DFT results

[HSE06 on r²SCAN geometries] amorphous indium gallium oxide with an atomic In:Ga ratio of 2:1, O atom (bonded to 2 In and 2 Ga; 2.67 Å from the defect) at an O vacancy (charge 0; the missing O was bonded to 2 In and 1 Ga; nearest metals Ga at 1.6 Å, In at 2.0 Å, In at 2.6 Å, In at 3.1 Å and In at 3.4 Å) (remark: such values missed their lab check; a learned potential made the glass; the sign means little, as η is near 1): ¹⁷O C_Q = 2.13 MHz
[HISS] a C vacancy near the interface of SiO2 on the polar faces of 4H-SiC, 3.1 Å into the 4H-SiC from interface 2, the C face, (000-1), of 4H-SiC against SiO2, at a site bonded to 4 Si (remark: one site in one model; involves a charge that breaks a bond of the interface's own; the same calculation in HSE06 missed its lab check): -1/-2 trap level above the valence band edge of 4H-SiC = 3.25 eV
[rev-vdW-DF2] otherwise hydrogen-covered silicon (110) face, band of the symmetric C-H stretch of CH3 bonded to Si (one mode per cell) at the reacting site after the step SiH3CH3(g) → SiH2CH3* + H* (at two bonded surface atoms (bare Si and bare Si)), computational cell 1.3 nm² in area (remark: not checked against measurements; the product may have lower forms): IR intensity per cell from the dynamic dipole normal to the surface = 1.8 km/mol
[PBEsol on HSE06 geometries] sapphire (Al2O3), substitutional Rh on the Al site, charge -2, spin 1, about C3 symmetry, nucleus: Al with 6 O at 1.91 to 1.93 Å, 2.66 Å from the atom with the most spin: e²qQ/h of ²⁷Al = 1.41 MHz, Voronoi atomic spin population ρ = -0.003 electrons
[LDA] polar orthorhombic (Pca21) HfO2 with Sc on 6.25% of the cation sites and compensating vacancies on 1.56% of the O sites, (001) film at +1% biaxial strain, one quasi-random Hf30Sc2O63 cell, lowest unconstrained path found for polarization reversal in 32 formula units (remark: not checked against measurements; the path passes a structure below both polar states): ΔE_sw (switching barrier) = 32.9 meV per formula unit
[r2SCAN] amorphous Ga-Zn oxide (Ga:Zn = 1:2), O atom (bonded to 4 Zn; 2.90 Å from the defect) at an O vacancy with one H 2.6 Å away (charge -1; as H on metal; the missing O was bonded to 4 Zn; the metals nearest to the vacant site are Zn at 1.5 Å, Zn at 1.6 Å, Zn at 1.8 Å, Zn at 2.1 Å and Zn at 3.5 Å) (remark: not checked against measurements; a learned potential made the glass; metals trap two of the electrons, and in HSE06 such forms are almost never as stable as charge +1; without the cell's charged background, about 0.2 eV higher per unit of positive charge; with the core hole its sign may differ): O 1s binding energy shift without final-state effects, relative to the O average in the defect-free film = -0.57 eV, initial-state O 1s core-level binding energy shift relative to the same atom in the defect-free structure = -0.16 eV
[r²SCAN on HSE06 geometries] monoclinic Ga2O3, substitutional Ti on the Ga site, charge 0, spin 1/2, on the Ga site with 6 O at a mean 2.00 Å, about Cs symmetry, nucleus: Ga with 4 O at 1.83 to 1.87 Å, 3.32 Å from the atom with the most spin: nuclear quadrupole coupling constant (NQCC) of gallium-69 = 15.5 MHz, Voronoi atomic spin population ρ = 0.001 electrons
[rev-vdW-DF2] bare Al(111) surface, ordered monolayer of the thiol C18H38S (R-SH → RS* + ½ H2, R = octadecyl), Γ = 4.15 molecules nm⁻², 2/cell (remark: this kind of calculation missed its lab check; such tilts were far too large): average chain tilt angle with respect to the surface normal = 43.5 °